Simulation summary

At the GGA-PBE level, Si5C3 (P-43m) shows a volume of 12.7 A^3/atom.
According to PBE+rVV10L, Ba2TaZrO6 (P4/mmm) (pressurized to 7.5 GPa) has a volume of 13.8 A^3/atom.
According to PET-MAD-S 1.6+D3(BJ) (machine-learned potential), IrPS (Pmn21) has a min. optical phonon freq. at Γ (imag. as negative) of 127.0 cm⁻¹.
According to MACE-MPA-0 (machine-learned potential), ordered Ge0.5Si2Sn0.5C2 (Imm2) has a volume of 13.1 A^3/atom.
At the PET-OMAD-S (machine-learned potential) level, Ba3ZrTi2O9 (Pmm2) (pressurized to 3 GPa) shows a volume of 13.2 A^3/atom.
At the PET-OMat-S+D3(BJ) (machine-learned potential) level, rocksalt NaF (-1% (111) biaxial strain) shows a strain energy Es of 0.773 meV atom⁻¹ and a mean in-plane stress σ∥ (positive = tensile) of -0.990 GPa.
At the SevenNet-0 (machine-learned potential) level, Na2MnZnSb2 (P-4m2) shows a formation enthalpy of -0.23 eV/atom.
According to GGA-PBEsol, HfWN2 (P-6m2) ([0001]–[11-20] shear strain: +1.12%) has a D(E) averaged from about 0.2 eV below to about 0.2 eV above EF of 0.328 states/eV per atom, a mean magnitude of the group velocity on the Fermi surface of 2.774 10⁵ m/s, a strain energy Es of 0.710 meV atom⁻¹ and a shear stress τ of 1.882 GPa.
At the r²SCAN level, ordered Zr0.75Hf0.25O2 (Pmm2) (+1% axial strain in the [001] direction) shows a strain energy Es of 0.852 meV atom⁻¹ and a uniaxial stress (tension positive) of 2.810 GPa.
According to GGA-PBE, Rb2FBr (P4/mbm) (+1% uniaxial strain along [100], other dimensions held) has a strain energy Es of 0.260 meV atom⁻¹ and a uniaxial stress (tension positive) of 0.245 GPa.
According to GGA-PBEsol, wurtzite GaP (P63mc) (-2.4% uniaxial strain along [0001], other dimensions held) (remark: doubtful) has a static εr of 12.1. As measured, unstrained GaP (zincblende, F-43m) has a static permittivity of 11.1 (300 K).
According to GGA-PBE, TiO2(B) (-0.75% (100) biaxial strain) has a calculated minimum direct band gap of 2.998 eV. As measured, unstrained TiO2 (anatase, I41/amd) has a smallest direct gap of 3.5 eV.